DFT results

Task: estimate the r2SCAN result for Ti₂Ta₂V₆GaAl₃C₆ (space group P6̄m2).
Answer: E_form -0.66 eV per atom

Q: What does r2SCAN give for LiCa2YHf3ZrO12 (space group P41)?
A: The E_form is -3.58 eV per atom.

Q: What does r2SCAN give for TaNbN₂ (space group P6̄m2)?
A: The E_form is -1.34 eV per atom.

Task: estimate the r2SCAN result for Zr₃W₂GaC₄ (space group P6₃/mmc).
Answer: E_form -0.58 eV per atom

Q: What does r2SCAN give for HfNi₄Be₂Si₂ (space group P4/mmm)?
A: The E_form is -0.60 eV per atom.

Q: What does r2SCAN give for WMoC₂ (space group P6̄m2)?
A: The E_form is -0.17 eV per atom.

Task: estimate the r2SCAN result for Hf9HgSn2 (space group P4/mmm).
Answer: E_form -0.20 eV per atom

Q: What does r2SCAN give for Ti₂TaGeC₂ (space group P6₃/mmc)?
A: The E_form is -0.89 eV per atom.